First-principles data

unsupported 8-cation-layer ZrO2 (112) slab cleaved from the tetragonal P42/nmc phase, indexed with a = 3.6 Å, b = 3.6 Å, c = 5.2 Å, 1 × (O → 2 Cl) per 37 Å² surface cell on each side | r2SCAN+rVV10 (remark: not checked against measurements; it may have no barrier to the lower form; only metastable) | effective CN in cation plane 1, numbered from the surface inward and averaged over both faces: 5.8 | effective CN in cation plane 2, numbered from the surface inward and averaged over both faces: 6.2 | effective CN in cation plane 3, numbered from the surface inward and averaged over both faces: 6.7 | effective CN in cation plane 4, numbered from the surface inward and averaged over both faces: 6.5
ZnInGaO4 [R3m, No. 160], lithium atom occupying a gallium lattice site, atoms exchanged with reservoirs of the pure elements | HSE06 (remark: not checked against measurements) | defect formation energy E^f for a mid-gap Fermi level: 3.58 eV | energetically most favorable charge state, Fermi level halfway between VBM and CBM: -1 e | formation energy at the VBM for charge state +2: 3.49 eV | formation energy at the VBM for charge state +1: 3.72 eV | formation energy at the VBM for charge state 0: 4.35 eV | formation energy at the VBM for charge state -1: 5.11 eV
the reaction SiIN(C(CH3)(NCH3))(CH3)* → Me-amd* + SiI* on Co/Si-terminated CoSi(100), Me-amd: N,N'-dimethylacetamidinate | r2SCAN+rVV10//rev-vdW-DF2 (remark: the same calculation in rev-vdW-DF2 missed its lab check; an adsorbate has partly split; close to its periodic image, so may depend on the cell's size; the slab's lower magnetic state isn't used) | energy barrier for the surface reaction from the adsorbed initial state: 0.10 eV
a shorted capacitor of tetragonal (P4mm) BaTiO3 (001) between Ru-ended RuAl(001) electrodes, 17 cation planes thick, ending in BaO, CsCl-type RuAl strained to fit the film, abrupt single-domain model | HSE06 band edges on the r2SCAN+rVV10 line-up (remark: this method missed its lab check; the electrode is strained by up to 5.9%; carriers spilled into the film in r2SCAN+rVV10, so barriers and fields reflect a pinned band edge, not the interface) | Φ_n (P pointing away from the interface): 0.42 eV | Φ_n (P pointing toward the interface): 0.21 eV | Φ_p (P pointing away from the interface): 2.91 eV | p-type Schottky barrier with polarisation pointing towards the interface: 3.12 eV
monoclinic HfO2, ruthenium atom occupying a hafnium lattice site, charge +1, spin 3/2, about C1 symmetry, nucleus: O with 1 Ru at 2.06 Å and 3 Hf at 2.18 to 2.31 Å, 2.06 Å from the atom with the most spin | PBEsol on HSE06 geometries | ¹⁷O Fermi contact term: -3.33 MHz | uniaxial hyperfine constant b of the oxygen-17 nucleus (A∥ = a + 2b): 2.66 MHz | ¹⁷O quadrupolar coupling constant C_Q: -3.10 MHz | spin density integrated over the atom's Voronoi cell: 0.091 electrons
diffusion of the Al self-interstitial along the coincidence interface of Al3Sc(111) with N-terminated WC-type TaN(0001), matched at 1:4 surface cells, rotated by 0°, TaN strained by -1.6% and -1.6% | r2SCAN (remark: this method missed its lab check; an idealized interface) | ΔE_seg (reference: same defect in bulk Al3Sc, negative = segregation favored): -0.62 eV
the reaction SiF2CH3* → SiFCH3* + F* on Ru/Si-terminated CsCl-type RuSi(110) | RPBE//rev-vdW-DF2 | energy barrier for the surface reaction from the adsorbed initial state: 0.77 eV
bare Mo(110) surface, reaction [O]* + Mo(NMe2)4 → NMe2* + [O]Mo(NMe2)3 (Mo(NMe2)4 = tetrakis(dimethylamido)molybdenum) at a full inhibitor layer of acetic acid (bound by AcOH → C2H3O* + O* + ½ H2; 3.9 per nm²), 1.54 nm² supercell | r2SCAN+rVV10 (remark: not checked against measurements; from a constrained structure, not a true saddle; the adsorbed precursor is ionized, so this holds only at about one per cell; the true top may be higher) | activation energy from the adsorbed state: 1.77 eV
Si0.5Ge0.5(100)(2×1)-H with all dimer atoms singly H-terminated, reaction Si-H* + MoO2Cl2 → Si-MoO2Cl* + HCl (ligand exchange on a hydrogen-ended surface), 1.22 nm² surface cell | r2SCAN+rVV10 (remark: not checked against measurements; one random arrangement of the alloy) | activation barrier relative to the adsorbed state: 1.28 eV | transition-state energy relative to the separated reactants: 0.82 eV | reverse barrier from the adsorbed products: 0.52 eV | maximum uphill energy along the full pathway through desorption, from any state to any later one: 1.28 eV
tetragonal (P42/nmc) ZrO2 with Mg on 3.12% of the cation sites and compensating vacancies on 1.56% of the O sites, clamped to the polar phase's (111) plane at +3% biaxial strain, in its own lowest orientation, one quasi-random Zr31MgO63 cell | r2SCAN+rVV10 (remark: the tetragonal cell is distorted, and is tetragonal only on average) | theoretical density: 5.810 g cm⁻³ | effective polar phonon frequency: 252 cm^-1
gas-phase ion-pair formation e⁻ + Bi(OMe)3 → Bi(OMe)2⁻ + OCH3⁺ (rearranged) + e⁻ | r2SCAN-D4//ωB97X-D3(BJ) (remark: not checked against measurements) | thermochemical reaction threshold ΔE(0 K): 8.63 eV
α-AlF3(01-12) with one extra AlF3 formula unit, ligand transfer F* + SiCl4 → Cl* + SiFCl3, which hands Cl to the added Al atom (originally bonded to 5 F; already with 2 Cl in place of as many F), 1.92 nm² surface cell | ωB97M-V//r2SCAN+rVV10 (remark: not checked against measurements; other bonds change too; the product has a lower form) | ΔE_rxn (separated reactants → separated products): 0.54 eV | product desorption energy: 1.31 eV
gas-phase reaction Be(NEtMe)2 → BeH(NEtMe) + MeN=CHMe | CCSD(T)//PBE0-D3(BJ) (remark: not checked against measurements; the saddle lies below the separated products) | Δ‡H at 298 K (one step): 159.1 kJ mol⁻¹
CH2CHCCH/β-Mo2N(001) (mixed Mo/N termination) | r2SCAN+rVV10//rev-vdW-DF2 (remark: the same calculation in rev-vdW-DF2 missed its lab check; the program warned about an electronic state) | adsorption energy, with more negative values meaning stronger binding: -3.97 eV | E_form using CH4 gas and H2 gas as references: 3.66 eV
gas-phase dissociative ionization e⁻ + CoCl2(NMe3) → CoCl2 + NMe3⁺ + 2 e⁻ | B2GP-PLYP-D3(BJ)//ωB97X-D3(BJ) (remark: not checked against measurements) | thermochemical reaction threshold ΔE(0 K): 9.07 eV
bcc W(100) with a thin SiC capping layer made by melt-quenching, 44 atoms/nm² layer, averaged over 2 samples, 161 Å² surface cell | LAK + Boltzmann transport (remark: the same calculation in r2SCAN missed its lab check; a learned potential made the layer; the bare face reconstructs in this cell) | fraction of drift momentum lost in surface scattering, 1 - p (0 if specular): 0.566 | surface-scattering contribution to the resistivity–thickness product per surface, thick-film limit: 12.97 μΩ cm nm
BN [F-43m, No. 216], ruthenium atom occupying a boron lattice site | r2SCAN | d_min(Ru–N), q = +2: 1.80 Å | off-center displacement of Ru (charge state +2): 0.03 Å | d_min(Ru–N), q = 0: 1.86 Å | off-center displacement of Ru (charge state 0): 0.11 Å | d_min(Ru–N), q = -1: 1.88 Å | off-center displacement of Ru (charge state -1): 0.06 Å
gas-phase reaction WCl5(py) → WCl5 + pyridine, py: pyridine | ωB97M(2)//PBE0-D3(BJ) (remark: this method missed its lab check; spin-orbit coupling is treated only roughly) | ΔH_diss(298 K) of the bond: 131.1 kJ mol⁻¹
Ru [P63/mmc, No. 194], substitutional chromium dopant | RPBE (remark: it's magnetic in only some functionals) | μ_Cr of the defect atom (local, > 0 if aligned with the cell moment): 0.00 μ_B
gas-phase reaction MoEtCl5 → MoCl5 + Et | r2SCAN-D4//PBE0-D3(BJ) | ΔH_diss(298 K) of the bond: 47.2 kJ mol⁻¹
α-cristobalite SiO2(101) surface with a single-silanol density of 4.9 nm⁻², reaction Hf-O-H* + SiH(NMe2)3 → Hf-O-SiH(NMe2)2* + HNMe2 (next cycle's ligand exchange; following O-H* + HfCl4 → O-HfCl3* + HCl and then O-HfCl3* + H2O → O-HfCl2(OH)* + HCl and then O-HfCl2(OH)* + H2O → O-HfCl(OH)2* + HCl and then O-HfCl(OH)2* + H2O → O-Hf(OH)3* + HCl; the grafted Hf is bonded to one O and one OH of the surface), 1.63 nm² surface cell | ωB97M-V//r2SCAN+rVV10 (remark: r2SCAN+rVV10 missed its lab check on barriers) | activation barrier relative to the adsorbed state: 0.46 eV | transition-state energy relative to the separated reactants: -0.66 eV | reverse barrier from the adsorbed products: 1.12 eV | maximum uphill energy along the full pathway through desorption, from any state to any later one: 0.60 eV
Si2N2O [Cmc21, No. 36], pair made of a phosphorus atom occupying a silicon lattice site and hydrogen at an interstitial site, charge +1, spin 1/2, about C1 symmetry, nucleus: Si with 1 O at 1.62 Å and 3 N at 1.72 to 1.74 Å, 2.82 Å from the atom with the most spin | PBEsol on HSE06 geometries (remark: this charge is never the stable one) | spin density integrated over the atom's Voronoi cell: 0.000 electrons
BH on the (111) surface of iridium | rev-vdW-DF2 | net atoms-in-molecules (AIM) charge of the adsorbate: 0.30 e | work function change upon adsorption at one adsorbate per 1.03 nm²: 0.01 eV | highest harmonic vibrational frequency of the adsorbate: 2528 cm^-1
aqueous cleavage of the Si-Si bond of SiH2(OH)-SiH2CH3 (a cluster model of carbon-doped silicon) by HF, microsolvated by 3 extra waters, 1 mol/L etchant, associative route | ωB97M-V/C-PCM//B3LYP-D4 (remark: this method missed its lab check; in ωB97M-V/SMD it lies below a neighboring minimum, so is no barrier from that side) | Gibbs free energy of the first transition state (Si-F bond formation and 2 H transfers) relative to the separated reactants at 25 °C: 66.4 kJ mol⁻¹
SrCl⁺ + Cl + 2e⁻ channel in electron ionization of gaseous SrCl2 | CCSD(T)//ωB97X-D3(BJ) (remark: not checked against measurements) | thermochemical reaction threshold ΔE(0 K): 10.44 eV
HfO2/nitrided-SiO2 gate stack on Si(001), Si atom (bonded to 1 H at 1.47 Å and 3 Si at 2.27 to 2.31 Å; 1.0 Å into the Si from the Si/SiO2 interface at the channel's upper face) in a stack | r2SCAN ΔSCF on HSE06 geometries (remark: atoms' shifts narrowly missed their lab check; one small model of the interface; the frozen core made Si's shifts 12% too large in test molecules) | Si 2p core-level shift with respect to the mean binding energy in the silicon interior: -0.28 eV
a-In–Ga–Zn–O with cation ratio In:Ga:Zn = 2:1:1, O atom (neighbours Zn at 1.95 Å (which has 4 O), In at 2.03 Å (6 O), In at 2.06 Å (5 O); 2.58 Å from the defect) at interstitial H (charge -1; as H on metal; nearest metals Ga at 1.6 Å, In at 2.1 Å, Ga at 2.9 Å, Ga at 3.3 Å and Ga at 3.7 Å) | r2SCAN (remark: not checked against measurements; a learned potential made the glass; usually not the lowest form at this charge; includes a lasting rearrangement of the glass; without the cell's charged background, about 0.2 eV higher per unit of positive charge; with the core hole its sign may differ) | initial-state oxygen 1s core-electron binding energy minus its mean value in the film without defects: -0.47 eV | initial-state O 1s core-level binding energy shift relative to the same atom in the defect-free structure: -0.43 eV
the reactant complex of the gas-phase protolysis Cu(iPr-amd) + CH3OH → Cu(CH3O) + HiPr-amd, singlet; HiPr-amd: N,N'-diisopropylacetamidine, iPr-amd: N,N'-diisopropylacetamidinate | PBE0-D3(BJ)//ωB97X-D3(BJ) (remark: not checked against measurements) | enthalpy relative to the separated reactants at 298 K: -92.3 kJ mol⁻¹
RhH(CO)4 adsorbed on Rh(111) | detailed balance with unit sticking on optB88-vdW//rev-vdW-DF2 (remark: the same calculation in rev-vdW-DF2 missed its lab check on binding energies; a bond is so stretched that an adsorbate may be little more than its pieces; some starts fell apart, so it may be short-lived) | log10(k_des/s⁻¹) at 200 °C: -20.1 | log10(k_des/s⁻¹) at 300 °C: -13.4 | log10(k_des/s⁻¹) at 400 °C: -8.7
A-La2O3, titanium atom occupying a lanthanum lattice site | DD-RSH-CAM | d_min(Ti–O), q = -4: 1.98 Å | off-center displacement of Ti (charge state -4): 0.45 Å | d_min(Ti–O), q = -5: 1.93 Å | off-center displacement of Ti (charge state -5): 0.43 Å
gaseous N(OH)⁺, doublet, cation of: hydroxonitrogen | ωB97X-D3(BJ) | harmonic frequency ω_1 (of 3 modes, lowest first): 1151 cm^-1 | harmonic frequency ω_2 (of 3 modes, lowest first): 1776 cm^-1 | harmonic frequency ω_3 (of 3 modes, lowest first): 3077 cm^-1
Cu_Ga with added H near the a-Al2O3/a-InGaZnO4 interface, distance from interface 1 into the amorphous InGaZnO4: 1.9 Å | HSE06 (remark: one site in one model; includes a wider rearrangement of the stack; its depth differs with its charge; not checked against measurements) | binding energy (positive if bound) relative to interstitial H 4.7 Å into the amorphous InGaZnO4, Fermi level at the VBM of amorphous InGaZnO4: -0.90 eV